Simulation summary

formula	case	functional	signed vertical distance of Nb above the clean slab's top atoms [Å]	off-center displacement of Nb [Å]	nearest-neighbor Nb–Al distance [Å]	nearest-neighbor Nb–Cu distance [Å]	Nb Bader charge [e]	greatest distance moved by a host atom [Å]
niobium incorporated at one lattice site of the aluminum plane that terminates the (001) surface of theta-phase CuAl2	Nb moves off-site on relaxation	rev-vdW-DF2	-0.16	0.96	2.64	2.83	-0.24	1.06